the elementary step (CH3)2NNH2* ⟶ CH3N(CH2)NH2* + H* on a Ru(0001) surface precovered with 4-isopropyltoluene at 0.6 nm⁻² (1.59 nm² cell, cymene: p-cymene) was studied in optB88-vdW//rev-vdW-DF2 (remark: the same calculation in rev-vdW-DF2 missed its lab check on clean surfaces' barriers; any barrier to entering the layer is left out), where its ETS relative to the gas-phase reactant equals -0.85 eV.

Within rev-vdW-DF2, HCHO* → HCO* + H* on Mo(110) precovered with 4.5 N(CH3)2/nm² (simulation cell of 1.12 nm² in the surface plane) (remark: this method missed its lab check on clean surfaces' barriers; the layer rearranges into a higher form than its reference, and a lower one may exist; any barrier to entering the layer is left out) is found to have an ETS relative to the gas-phase reactant of -1.38 eV.